Simulation summary

When the initial uptake of bis(cyclopentadienyl)dihydridomolybdenum with no inhibitor on bare Pt(111) surface relative to amorphous SiO2 with 4.1 OH nm⁻² (precursor gas at 10 Pa) is calculated with transition-state theory on r2SCAN+rVV10 (no better than guessing on published processes) (remark: this method missed its lab check on sticking probabilities; first steps on ideal surfaces, not a film's selectivity; one patch of a glass that a learned potential made; the slab has a lower form; this approach missed its lab check on selectivity; uptake on Pt(111) may be too high; uptake on SiO2 may be too high), the log10 of the uptake rate on Pt(111) over that on SiO2 (350 °C) is 6.5.